According to DFT (r2SCAN), Sr2Ag2TeSBr2 [Imma] has a volume of 27 Å³/atom.